{"compound": "lanthanum magnesium tantalum nitride LaMg2TaN4", "space_group": "#31", "method": "r2SCAN + spin-orbit coupling", "valence-band spin splitting [meV]": 0.00, "valence-band spin-splitting coefficient α [eV Å]": 0.10, "spin splitting of the conduction band [meV]": 0.00}
{"compound": "Rh-Ga-Al compound RhGaAl4", "space_group": "#141", "method": "DFT (r2SCAN)", "L* value": 72, "CIELAB a*": 5, "b* (CIELAB color)": -10, "colour coordinate C* (CIELAB)": 11}
{"compound": "ZnRuSbO6", "space_group": "#102", "method": "DFT (r2SCAN)", "Vzz at the Zn nucleus [×10²¹ V/m²]": 1.12, "EFG asymmetry parameter η at the Zn site": 0.38, "abs(CQ) for Zn [MHz]": 3.29, "highest ν_NQR(Zn) [MHz]": 0.961, "Vzz at the Ru nucleus [×10²¹ V/m²]": 2.40, "EFG asymmetry parameter η at the Ru site": 0.35}
{"compound": "potassium cadmium plutonium telluride K2Cd2PuTe4", "space_group": "#12", "method": "hybrid DFT (HSE06)", "computed smallest valence-to-conduction band separation at the same k-point [eV]": 0.47}